Simulation summary

Formula; Case; Functional; Remark; Result
glassy ZrO2; one N2 molecule, passing through a ring of 5 Zr and 5 O at one periodic cell's bottleneck, centred 1.2 Å from the nearest atom of the undisturbed structure, closest contact 2.21 Å between N of the gas and O of the glass; r2SCAN on r2SCAN+rVV10 geometries; "not checked against measurements; a learned potential made the glass; bonds of the glass change; for the intact gas, which may also react with the glass"; "activation energy for permeation, from the gas phase to the top of the easiest path through the glass 5.19 eV; bottleneck energy of the easiest diffusion path through the glass, relative to the most stable site 3.88 eV"
Si0.5Ge0.5(100)-(2×1), with one H on each dimer atom; reaction Si-H* + Ti(OiPr)4 → Si-Ti(OiPr)3* + iPrOH (ligand exchange on a hydrogen-ended surface), 1.22 nm² cell; ωB97M-V//r2SCAN+rVV10; "not checked against measurements; crowded by its periodic images; one random arrangement of the alloy"; "transition-state energy relative to the adsorbed state 1.40 eV; saddle-point energy relative to the separated reactants 0.43 eV; backward barrier from the adsorbed products 0.56 eV"